Calculated properties

With transition-state theory with Eckart tunneling on PBE0-D3(BJ)//ωB97X-D3(BJ), we obtain for the gas-phase insertion pathway from TiBr₄ + GeH₂ to Ti(GeH₂Br)Br₃ (remark: the same calculation in ωB97M-V missed its lab check on rates; overstated, as the saddle lies below the reactants; may be far slower at low pressure) a log₁₀[k∞(100 °C)/(cm³ molec⁻¹ s⁻¹)] of -9.6, a log₁₀[k∞(200 °C)/(cm³ molec⁻¹ s⁻¹)] of -9.9, a log₁₀[k∞(300 °C)/(cm³ molec⁻¹ s⁻¹)] of -10.4 and a log₁₀[k∞(400 °C)/(cm³ molec⁻¹ s⁻¹)] of -10.7.
Calculations on a surface Pt atom (bonded to 9 Pt, and to C of the adsorbate; 0.2 Å above the adsorbate-free surface's top heavy atom) beside reacted SiMe3(NHSiMe3) (split into C5H16NSi2 (on Pt) and CH3 (on Pt)) on clean Pt(111) surface (coverage 0.94 per nm²) with PBEsol ΔSCF on r2SCAN+rVV10 geometries (remark: its lab check passed, but had no case like this; other products may be lower) yield a BE(Pt 4f7/2) relative to the Fermi edge with single-line experimental calibration of 71.39 eV and a Pt 4f7/2 binding energy shift relative to the substrate peak of 0.32 eV.
Calculations on C replacing Si complexed with S replacing O in quartz (SiO₂) [P3₂21] (in its lowest form at each charge) with HSE (remark: not checked against measurements) yield a defect relaxation volume for q = 0 of -13.5 Å^3, a dE_f/dε for biaxial strain in the (001) plane, tension positive, q = 0 of 42 meV/%, a dE_f/dε for uniaxial stress ∥ [100] (ε > 0 in tension, q = 0, min. over orientations) of -4 meV/% and a rate of change of the formation energy with uniaxial-stress tensile strain along [100], q = 0, highest value over orientations of 68 meV/%.
Calculations on the aqueous conversion of [Pb(CH2N5)(OH)(H2O)3] (square pyramidal, singlet, ligand bound by 1 ring N) to [Pb(CH2N5)(OH)(H2O)2] (seesaw, singlet, ligand bound by 1 ring N) (balanced by liquid water; ligand, in any protonation state: 5-aminotetrazolate) with ωB97M-V/SMD//B3LYP-D4 with 12 explicit outer waters and a learned potential's vibrations (remark: not checked against measurements; unsure by about 10 kJ/mol) yield a standard-state Gibbs free energy change (25 °C) of 9.0 kJ mol⁻¹.
With ωB97X-D3(BJ), we obtain for the pre-reactive complex in the gas-phase reaction of RhF₆ with (CH₃)₃CNH₂ forming Rh((CH₃)₃CNH)F₅ and HF (quartet) a H–F separation for the bond created by the reaction of 1.68 angstrom and a Mayer bond index of the H-F bond that the reaction creates of 0.10.
Calculations on the reaction Rh(MeCp)(chd)* → Rh(chd)* + (MeCp)* on Rh(211) precovered with 1.7 (MeCp) per nm² (1.78 nm² cell, chd: 1,3-cyclohexadiene) with harmonic transition-state theory on r2SCAN+rVV10//rev-vdW-DF2 (remark: the same calculation in rev-vdW-DF2 missed its lab check on clean surfaces' barriers; an adsorbed state may be short-lived; the layer has a lower arrangement that the search missed; the barrier may be far too high, as the top wasn't joined to the reactant; no saddle, as the path falls straight to the products; the slab's lower magnetic state isn't used; may be too fast, as any rise to the separated fragments isn't counted) yield a log10 of the rate constant of the forward reaction in s⁻¹ at 200 °C of 10.0, a log10 of the rate constant of the forward reaction in s⁻¹ at 300 °C of 10.4 and a log10 of the rate constant of the forward reaction in s⁻¹ at 400 °C of 10.7.
Calculations on Hf diffusion by exchange with a vacancy in NbSi₂ [P6₂22] (on Nb's site, paired with a vacancy of Nb, rich limits set by the pure elements or spontaneous vacancies, ignoring other compounds) with RPBE on r2SCAN geometries (remark: the same calculation in r2SCAN missed its lab check; an upper bound; diffusion in real samples may be far faster) yield an activation energy for diffusion including vacancy formation in the niobium-rich limit of 8.14 eV and an activation energy for diffusion including vacancy formation in the silicon-rich limit of 6.56 eV.
With LAK on r2SCAN geometries, we obtain for an In atom (bonded to 6 O; 3.47 Å from the defect) at an O vacancy with one H 2.9 Å away (charge -1; as H on metal; the missing O was bonded to 2 In, 1 Ga and 1 Zn; the metals nearest to the vacant site are In at 1.4 Å, Ga at 1.7 Å, In at 2.5 Å, Zn at 2.5 Å and In at 3.6 Å) in amorphous phase of In-Ga-Zn-O with 3:1:1 cation stoichiometry (remark: such values missed their lab check, which had only other elements; a learned potential made the glass; metals trap two of the electrons, and in HSE06 such forms are almost never as stable as charge +1) a QCC C_Q for In-115 of -259 MHz.
Calculations on an O atom (bonded to 2 Ti at 1.92 to 1.94 Å and 1 Hf at 2.10 Å; bonded to the added Ti; 2.0 Å into the monoclinic HfO2(010) from the electrode's outer plane) at Ti on Hf's site (2.9 Å into the monoclinic HfO2(010) from the electrode's outer plane) in a stack of (010)-oriented monoclinic HfO₂ between two (001)-oriented TiN electrodes with O added at an areal density of 7.5 nm⁻² with LAK ΔSCF on r2SCAN geometries (remark: atoms' shifts narrowly missed their lab check; one small model of the interface; the oxide's binding energies are probably too high) yield an O 1s CEBE (zero at EF, scale calibrated to one measured line) of 529.96 eV.
Calculations on an O atom (bonded to 1 Ga and 3 Zn; 2.76 Å from the defect) at an O vacancy (charge 0; the missing O was bonded to 2 Ga and 1 Zn; nearest metals Ga at 1.0 Å, Ga at 2.0 Å, Zn at 2.4 Å, Zn at 3.1 Å and Zn at 3.6 Å) in amorphous In-Ga-Zn oxide (In:Ga:Zn = 1:3:6) with LAK on r2SCAN geometries (remark: such values missed their lab check; a learned potential made the glass; the sign means little, as η is near 1) yield a ¹⁷O C_Q of 1.32 MHz.
With r²SCAN, we obtain for an O atom (of a hydroxyl; neighbours In at 2.25 Å (which has 5 O), In at 2.29 Å (6 O), In at 2.32 Å (6 O); H at 0.971 Å; 0.97 Å from the defect) at interstitial H (charge +1; as a hydroxyl; nearest metals Zn at 2.4 Å, In at 2.6 Å, Zn at 2.8 Å, In at 2.9 Å and In at 2.9 Å) in amorphous indium-zinc oxide (2:1 In:Zn) (remark: such values missed their lab check; a learned potential made the glass) a ¹⁷O C_Q of -5.82 MHz and a quadrupole asymmetry parameter η of 0.47.
With a mean-field microkinetic model on rev-vdW-DF2 (worse than guessing on published processes), we obtain for thermal ALD of Mo on Mo(111) from Mo(PhEt)2, then H2 (doses: 10 Pa for 2 s then 100 Pa for 10 s, with 5 s purges, PhEt: ethylbenzene) (remark: this model missed its lab check; the precursor already loosens a ligand as it lands; the model has no sink for the precursor's carbon, so any that stays limits growth; by-products leave only because the model's crowding weakens their binding; unlimited, CVD-like growth from an endless supply of gas, with solid MoC favoured; the precursor alone deposits more if its residues can form a compound; not yet steady) a net Mo growth per cycle at 100 °C of 2.0 atoms/nm².
Calculations on a Ga vacancy near the interface of pseudomorphic Al0.5Ga0.5N on GaN(0001) (4.2 Å into the GaN from interface 2, the N face, (000-1), of GaN against Al0.5Ga0.5N, at a site bonded to 4 N) with r²SCAN (remark: one site in one model; the defect moves or rebonds away from this site; the same calculation in HSE06 missed its lab check) yield a thermodynamic charge transition level ε(+3/0) referenced to the GaN valence band maximum of 0.11 eV.
Calculations on SiH₂Cl₂ on the fluorinated anatase TiO₂(001) surface (terminal F, 4.7 per nm²) (coverage 0.78 per nm², intact) with r2SCAN+rVV10 (remark: partly dissociated, with a bond stretched by over 18%; the real surface's reconstruction is left out; at best metastable, as a reacted form is lower in r2SCAN+rVV10) yield a shortest bond length between an Cl atom of the adsorbate and an Ti atom of the surface of 2.36 angstrom, a shortest bond length between an H atom of the adsorbate and an Ti atom of the surface of 2.03 angstrom, a shortest bond length between an Si atom of the adsorbate and an O atom of the surface of 1.67 angstrom, a largest change in Si–Cl bond distance upon adsorption of 0.512 angstrom and a largest change in Si–H bond distance upon adsorption of 0.087 angstrom.
Calculations on thermal ALD of Cu on Cu(111) from [Cu(iPr-amd)]2, then CH3CH2I, then H2 (doses: 10 Pa for 2 s then 100 Pa for 10 s then 100 Pa for 10 s, with 5 s purges, iPr-amd: N,N'-diisopropylacetamidinate) with a mean-field microkinetic model on r2SCAN+rVV10//rev-vdW-DF2 (worse than guessing on published processes) (remark: this model missed its lab check; the precursor already loosens a ligand as it lands; the model has no sink for the precursor's carbon, so any that stays limits growth; unlimited, CVD-like growth from an endless supply of gas) yield a net Cu growth per cycle at 100 °C of 16 atoms/nm² and a net Cu growth per cycle at 200 °C of 6000 atoms/nm².
With r2SCAN-D4/SMD//B3LYP-D4, we obtain for Ge(OH)₃-GeH₃ + HF + H₃O⁺ in water, Ge-Ge bond cleavage (cluster model of germanium) (3 further explicit waters, etchant at 1 mol/L, its parts already together, associative path) (remark: this method missed its lab check) a ΔG of the reactant complex vs. separated reactants (25 °C) of 10.6 kJ mol⁻¹, a relative Gibbs free energy of TS1 (Ge-F bond forming and 2 H transfers, 25 °C, separated reactants set to zero) of 37.6 kJ mol⁻¹, a relative free energy ΔG of the adduct IM1 at 25 °C (separated reactants taken as zero) of 13.9 kJ mol⁻¹, a G(TS2) − G(separated reactants) for Ge–Ge breaking with 2 H transfers at 25 °C of 170.8 kJ mol⁻¹, a ΔG(separated reactants → Int2) at 25 °C, with the bond cleaved and a new substituent on the central atom of 168.3 kJ mol⁻¹ and a Gibbs free energy change from the separated reactants to the product complex at 25 °C of 18.3 kJ mol⁻¹.